DFT results

A neutral Br vacancy in CaInClBr2 in Cmcm (30-atom cell, from the pure elements) was studied in DFT-LDA (remark: doubtful: it includes the strain energy of another functional's geometry), where its defect formation energy equals 4.2 eV.
Within HSE06 hybrid DFT, a neutral vacancy on the Si sublattice (V_Si) (site 3 of 9) in rhombohedral SnGe4Si9 in No. 160 (42-atom supercell, referenced to the pure elements) (remark: doubtful: it includes the strain energy of another functional's geometry) is found to have a defect formation energy of 4.2 eV.
Within MACE-MPA-0 (machine-learned potential), a neutral P vacancy (site 6 of 6) in In7P6Sb in P1 (28-atom cell, from the pure elements) is found to have a defect formation energy of 1.9 eV.
Neutral Ga on the Se site (Ga_Se) (site 3 of 3) in hexagonal Ga4Se3S in No. 187 (48-atom supercell, referenced to the pure elements) was studied in SCAN+rVV10 (remark: doubtful: it includes the strain energy of another functional's geometry), where its defect formation energy equals 3.2 eV.
A neutral Hg vacancy in Cd3HgSe4 in Pm (32-atom cell, from the pure elements) was studied in WC (remark: doubtful: it includes the strain energy of another functional's geometry), where its defect formation energy equals 2.6 eV.
Within MS1, a neutral Pd-on-Pt antisite in Pt2Pd7 in P-62m (27-atom cell, Pd-rich) (remark: doubtful: it includes the strain energy of another functional's geometry) is found to have a defect formation energy of 0.3 eV.
The neutral He interstitial (He_i) in monoclinic AlTlI4 in No. 14 (24-atom supercell, referenced to the pure elements) was studied in HSE06 hybrid DFT, where its defect formation energy equals 0.1 eV.
A neutral Y interstitial in Y2Cu2Ga in C2/m (35-atom cell, from the pure elements) was studied in r²SCAN+SOC (remark: doubtful: it includes the strain energy of another functional's geometry), where its defect formation energy equals 3.0 eV.